Simulation summary

1. amorphous InGaZnO4 of low density (5.53 g/cm³), In atom (neighbours O at 2.11, 2.17, 2.18 and 2.27 Å; H at 1.81 Å; nearest metal Zn at 3.00 Å; 1.81 Å from the defect) at an O vacancy holding two H (charge 0; as two H on metals; the missing O was bonded to 4 In; nearest metals In at 2.1 Å, In at 2.3 Å, In at 2.3 Å, In at 2.5 Å and Zn at 3.5 Å): r2SCAN ΔSCF (remark: not checked against measurements; a learned potential made the glass; the structure isn't a minimum in HSE06) ΔE_B(In 3d) with respect to the pristine-film In average 0.07 eV
2. amorphous InGaZnO_x (In/Ga/Zn molar ratio 5/1/6), In atom (with a share of the trapped electrons; neighbours O at 2.22, 2.27, 2.31 and 2.62 Å; nearest metal Zn at 2.91 Å; 2.6 Å from the defect) at an O vacancy holding one H (charge -1; as H on metal; the missing O was bonded to 4 In; nearest metals In at 1.7 Å, In at 2.2 Å, In at 2.3 Å, In at 2.6 Å and In at 3.7 Å): r2SCAN ΔSCF (remark: not checked against measurements; a learned potential made the glass; it may ionize in a larger cell; metals trap two of the electrons, and in HSE06 such forms are almost never as stable as charge +1; without the cell's charged background, about 0.2 eV higher per unit of positive charge) ΔE_B(In 3d) with respect to the pristine-film In average -0.66 eV
3. c-indium sesquioxide, complex formed by the In vacancy and F on the O site, charge -2, on the In site with 6 O at 2.18 Å, atom: In with 5 O at 2.10 to 2.24 Å and 1 F at 2.21 Å, 2.2 Å from the defect: HSE06 ΔSCF on r2SCAN geometries (remark: such values missed their lab check, which had only other elements) ΔE_B(In 3d) relative to the same site in the perfect lattice -0.52 eV, ΔE_B(In 3d) relative to the perfect-crystal In site average -0.50 eV
4. amorphous InGaZnO_x (In/Ga/Zn molar ratio 5/1/3), In atom (with a share of the trapped electrons; neighbours O at 2.15, 2.16, 2.35 and 2.35 Å; nearest metal Zn at 2.96 Å; 1.63 Å from the defect) at an O vacancy holding one H (charge -1; as H on metal; the missing O was bonded to 1 Ga and 2 Zn; nearest metals In at 1.6 Å, In at 1.8 Å, Zn at 1.9 Å, Zn at 3.5 Å and In at 3.6 Å): r2SCAN ΔSCF (remark: not checked against measurements; a learned potential made the glass; it may ionize in a larger cell; metals trap two of the electrons, and in HSE06 such forms are almost never as stable as charge +1; without the cell's charged background, about 0.2 eV higher per unit of positive charge) ΔE_B(In 3d) with respect to the pristine-film In average -0.41 eV